compound	system	functional	remark	isotropic ¹¹B hyperfine coupling constant [MHz]	axial part b of the boron-11 hyperfine tensor (where A∥ = a + 2b) [MHz]
hexagonal boron nitride	H_i–V_N complex, at the measured lattice, charge +1, spin 1/2, about Cs symmetry, nucleus: B with 2 N at 1.39 to 1.40 Å, with the most spin, mean of 2 alike	hybrid DFT (HSE06)	this charge is never the stable one; in a test radical the isotropic part was over 25% off the all-electron value	149	17.7